We ran scalar-relativistic MP2 on a single gas-phase pair of neutral P and Os atoms (lowest electronic state found, relative to the separated-atom limit) (remark: not checked against measurements; lacks spin-orbit coupling, which matters here) and found that its pair potential V(r) at r = 0.9 Å is 195.0 eV, its pair potential V(r) at r = 1 Å is 119.9 eV, its pair potential V(r) at r = 1.1 Å is 73.02 eV, its pair potential V(r) at r = 1.2 Å is 44.27 eV, its pair potential V(r) at r = 1.3 Å is 26.22 eV and its pair potential V(r) at r = 1.4 Å is 14.04 eV. We ran scalar-relativistic MP2 on a single gas-phase pair of neutral Ar and Ru atoms (lowest electronic state found, relative to the separated-atom limit) (remark: not checked against measurements) and found that its pair potential V(r) at r = 2.4 Å is 0.566 eV, its pair potential V(r) at r = 2.6 Å is 0.290 eV, its pair potential V(r) at r = 2.8 Å is 0.149 eV, its pair potential V(r) at r = 3 Å is 0.072 eV and its pair potential V(r) at r = 3.25 Å is 0.019 eV. We ran scalar-relativistic Hartree-Fock on an isolated pair of neutral As and Xe atoms (lowest electronic state found, relative to the separate atoms) (remark: not checked against measurements) and found that its pair potential V(r) at r = 0.3 Å is 10486.1 eV, its pair potential V(r) at r = 0.35 Å is 7131.4 eV, its pair potential V(r) at r = 0.4 Å is 4988.0 eV, its pair potential V(r) at r = 0.45 Å is 3514.0 eV, its pair potential V(r) at r = 0.5 Å is 2557.2 eV and its pair potential V(r) at r = 0.6 Å is 1459.4 eV. When a single gas-phase pair of neutral Cu and Ba atoms (lowest electronic state found, relative to the separated-atom limit) is calculated with scalar-relativistic MP2 (remark: not checked against measurements), the pair potential V(r) at r = 0.45 Å is 3203.3 eV, the pair potential V(r) at r = 0.5 Å is 2292.0 eV, the pair potential V(r) at r = 0.6 Å is 1266.5 eV, the pair potential V(r) at r = 0.7 Å is 744.2 eV, the pair potential V(r) at r = 0.8 Å is 443.9 eV and the pair potential V(r) at r = 0.9 Å is 265.0 eV. When a single gas-phase pair of neutral C and Rb atoms (lowest electronic state found, relative to the separated-atom limit) is calculated with scalar-relativistic ωB97M-V (remark: not checked against measurements), the pair potential V(r) at r = 0.9 Å is 72.45 eV, the pair potential V(r) at r = 1 Å is 44.87 eV, the pair potential V(r) at r = 1.1 Å is 27.96 eV, the pair potential V(r) at r = 1.2 Å is 17.65 eV, the pair potential V(r) at r = 1.3 Å is 11.35 eV and the pair potential V(r) at r = 1.4 Å is 7.425 eV. We ran scalar-relativistic CCSD(T) on a single gas-phase pair of neutral N and Rh atoms (lowest electronic state found, relative to the separated-atom limit) (remark: not checked against measurements) and found that its pair potential V(r) at r = 1 Å is 29.06 eV, its pair potential V(r) at r = 1.1 Å is 14.02 eV, its pair potential V(r) at r = 1.2 Å is 5.379 eV, its pair potential V(r) at r = 1.3 Å is 0.499 eV, its pair potential V(r) at r = 1.4 Å is -2.090 eV and its pair potential V(r) at r = 1.5 Å is -3.279 eV. We ran scalar-relativistic Hartree-Fock on an isolated pair of neutral Al and Cu atoms (lowest electronic state found, relative to the separate atoms) (remark: not checked against measurements) and found that its pair potential V(r) at r = 0.2 Å is 7200.6 eV, its pair potential V(r) at r = 0.25 Å is 4577.7 eV, its pair potential V(r) at r = 0.3 Å is 2986.9 eV, its pair potential V(r) at r = 0.35 Å is 2022.1 eV, its pair potential V(r) at r = 0.4 Å is 1413.1 eV and its pair potential V(r) at r = 0.45 Å is 1012.7 eV. We ran scalar-relativistic Hartree-Fock on a single gas-phase pair of neutral N and Ir atoms (lowest electronic state found, relative to the separated-atom limit) (remark: not checked against measurements) and found that its pair potential V(r) at r = 0.2 Å is 8443.8 eV, its pair potential V(r) at r = 0.25 Å is 5191.7 eV, its pair potential V(r) at r = 0.3 Å is 3384.4 eV, its pair potential V(r) at r = 0.35 Å is 2267.6 eV, its pair potential V(r) at r = 0.4 Å is 1566.4 eV and its pair potential V(r) at r = 0.45 Å is 1115.8 eV.